DFT results

CoNiBe2 in #225 | r2SCAN | phonon-limited resistivity at 300 K along the best direction in r2SCAN: 3.40 μΩ cm | ratio of the highest to the lowest resistivity by direction in r2SCAN: 1 | phonon-limited resistivity at 77 K by Ziman's formula in r2SCAN: 0.25 μΩ cm | rise of the phonon-limited resistivity with temperature at 300 K in r2SCAN: 0.446 % per K | Drude lifetime of the electrons at 300 K in r2SCAN: 39.2 fs | plasma energy in r2SCAN: 6.06 eV
YMgPd in P-62m | r2SCAN | phonon-limited resistivity at 300 K along the best direction in r2SCAN: 36.30 μΩ cm
MgRhH2 in #123 | r2SCAN | phonon-limited resistivity at 300 K along the best direction in r2SCAN: 4.65 μΩ cm
TiTaAl6 in P4/mmm | r2SCAN | phonon-limited resistivity at 300 K along the best direction in r2SCAN: 14.99 μΩ cm | ratio of the highest to the lowest resistivity by direction in r2SCAN: 1.23 | phonon-limited resistivity at 77 K by Ziman's formula in r2SCAN: 1.30 μΩ cm | rise of the phonon-limited resistivity with temperature at 300 K in r2SCAN: 0.414 % per K | Drude lifetime of the electrons at 300 K in r2SCAN: 35.7 fs | plasma energy in r2SCAN: 2.93 eV